{"compound": "transition state 3 in the aqueous-phase Si–O scission of the SiO2 model cluster SiF3-OSi(OH)3 by H3PO4", "system": "1 further explicit water, etchant at 1 mol/L, associative path; at this point: H transfer", "method": "ωB97M-V/SMD//B3LYP-D4", "Si-O Wiberg bond order (bond to the leaving group)": 0.44, "intrinsic atomic orbital charge on the central Si [e]": 1.97, "intrinsic atomic orbital charge on the leaving O [e]": -0.91}
{"compound": "the second intermediate in the aqueous cleavage of the Si-O bond of SiF3-OSiH3 (a cluster model of SiO2) by acid hydrolysis with H3O⁺", "system": "4 further explicit waters, etchant at 1 mol/L, associative path; at this point: adduct", "method": "ωB97M-V/SMD//B3LYP-D4", "Si-O Wiberg bond order (bond to the leaving group)": 0.44, "intrinsic atomic orbital charge on the central Si [e]": 2.04, "intrinsic atomic orbital charge on the leaving O [e]": -0.87}
{"compound": "first activated complex in the rupture of the Si-O bond of the SiO2 model cluster Si(OSiH3)F2-OSiH3 by the F⁻ anion in aqueous medium", "system": "no further explicit waters, etchant at 1 mol/L, associative path; at this point: Si-F forms", "method": "ωB97M-V/SMD//B3LYP-D4", "Si-O Wiberg bond order (bond to the leaving group)": 0.76, "intrinsic atomic orbital charge on the central Si [e]": 2.06, "intrinsic atomic orbital charge on the leaving O [e]": -1.01, "Si-F Wiberg bond order (forming bond)": 0.09}
{"compound": "intermediate of acidic H3O⁺ hydrolysis breaking the Si–O bond of the SiO2 model cluster Si(OSiH3)2(OH)-OH in water", "system": "3 further explicit waters, etchant at 1 mol/L, associative path; at this point: adduct", "method": "ωB97M-V/SMD//B3LYP-D4", "Si-O Wiberg bond order (bond to the leaving group)": 0.37, "intrinsic atomic orbital charge on the central Si [e]": 1.90, "intrinsic atomic orbital charge on the leaving O [e]": -0.69}
{"compound": "second intermediate in the aqueous cleavage of the Si-O bond of Si(OH)3-OPO(OH)2 (a cluster model of phosphosilicate glass) by H2F3⁻", "system": "3 further explicit waters, etchant at 1 mol/L, associative path; at this point: adduct", "method": "ωB97M-V/SMD//B3LYP-D4", "Si-O Wiberg bond order (bond to the leaving group)": 0.47, "intrinsic atomic orbital charge on the central Si [e]": 1.92, "intrinsic atomic orbital charge on the leaving O [e]": -0.99, "Si-F Wiberg bond order (new bond)": 0.50}
{"compound": "first transition state in the aqueous cleavage of the Si-O bond of Si(OH)3-OC(O)CH3 (a cluster model of deposited SiO2) by water", "system": "3 further explicit waters, in pure water, associative path; at this point: Si-O forms", "method": "ωB97M-V/SMD//B3LYP-D4", "Si-O Wiberg bond order (bond to the leaving group)": 0.54, "intrinsic atomic orbital charge on the central Si [e]": 1.90, "intrinsic atomic orbital charge on the leaving O [e]": -0.67, "Si-O Wiberg bond order (forming bond)": 0.23}
{"compound": "first transition state in the aqueous cleavage of the Si-O bond of Si(OH)3-OB(OH)2 (a cluster model of borosilicate glass) by HF with HCl", "system": "3 further explicit waters, etchant at 1 mol/L, its parts already together, associative path; at this point: Si-F forms and H transfer", "method": "ωB97M-V/SMD//B3LYP-D4", "Si-O Wiberg bond order (bond to the leaving group)": 0.67, "intrinsic atomic orbital charge on the central Si [e]": 1.93, "intrinsic atomic orbital charge on the leaving O [e]": -0.87, "Si-F Wiberg bond order (forming bond)": 0.25}
{"compound": "first transition state in the aqueous cleavage of the Si-O bond of Si(OSiH3)2(O⁻)-OSiH3 (a cluster model of SiO2 in an alkali) by HF with H3O⁺", "system": "3 further explicit waters, etchant at 1 mol/L, its parts already together, associative path; at this point: Si-F forms and H transfer", "method": "ωB97M-V/SMD//B3LYP-D4", "Si-O Wiberg bond order (bond to the leaving group)": 0.72, "intrinsic atomic orbital charge on the central Si [e]": 1.91, "intrinsic atomic orbital charge on the leaving O [e]": -1.00, "Si-F Wiberg bond order (forming bond)": 0.20}